Calculated properties

Q: What does HSE06 ΔSCF on r2SCAN+rVV10 geometries give for a C atom (bonded to H and 2 C; one of 5 alike) of intact adsorbed aniline on hydroxylated monoclinic HfO2(001), with 7.6 bridging OH per nm² (coverage 0.95 per nm²) (remark: not checked against measurements)?
A: The ΔEB C 1s vs. gas-phase aniline C bonded to H and 2 C, mean over 5 such atoms is -0.02 eV.

Q: What does r2SCAN ΔSCF on r2SCAN+rVV10 geometries give for a C atom (in C6H17HfN2; bonded to 3 H and N; 3.2 Å above the adsorbate-free surface's top heavy atom) of the adsorbed product of the step O-Hf(NEtMe)3* + H2 → O-HfH(NEtMe)2* + HNEtMe (earlier: Hf(NEtMe)4 binds at O-H and loses NEtMe as HNEtMe) on OH-terminated α-cristobalite SiO2(101) bearing 4.9 single Si–OH groups per square nanometer (areal coverage of 0.61 per square nanometer) (remark: not checked against measurements; the product may have lower forms)?
A: The C 1s core-level shift (CLS) vs. C bonded to 3 H and N in gas-phase TEMAH, averaged over 4 such atoms is 0.40 eV, the initial-state effect on the C 1s CLBE shift, referenced to C bonded to 3 H and N in Hf(NEtMe)4 vapor, mean over 4 such atoms is 0.78 eV and the final-state part of the C 1s binding-energy shift vs. the mean of 4 C atoms bonded to 3 H and N in gas-phase Hf(NEtMe)4 is -0.38 eV.